Calculated properties

r²SCAN+D4 run on wurtzite aluminium nitride (11-20) (P63mc), 9.4 Å slab finished: surface energy γ = 2.72 J m⁻²
LDA (VWN) run on molybdenum (111) (Im-3m), 6.4 Å slab (remark: doubtful: it includes the strain energy of another functional's geometry) finished: surface energy γ = 3.60 J m⁻²; vs lab value: Mo (Im-3m): mean surface energy = 1.96 J/m² (solid at melting point)
PBE+D3(BJ) run on CSi3 (11-20) (P3m1), 3.4 Å slab (remark: doubtful: it includes the strain energy of another functional's geometry) finished: surface energy γ = 0.81 J m⁻²
DFT-PBE run on nickel monosilicide (001) (Pmmn), 18.7 Å slab (remark: doubtful: it includes the strain energy of another functional's geometry) finished: surface energy γ = 1.82 J m⁻²
DFT-r2SCAN run on Co2AgCu4 (100) (C2/m), 5.3 Å slab (remark: doubtful: it includes the strain energy of another functional's geometry) finished: surface energy γ = 1.96 J m⁻²
DFT-PBEsol run on InGaAsBi (R3m), (11-20) surface, 4.4 Å film finished: surface energy γ = 0.38 J m⁻²
EAM (force field) run on CoPdNi (100) (I4mm), 6.6 Å slab finished: surface energy γ = 1.94 J m⁻²
PET-MAD-S 1.6 (machine-learned potential) run on CsNaCl2 (R-3m), (11-20) surface, 8.9 Å film finished: surface energy γ = 0.19 J m⁻²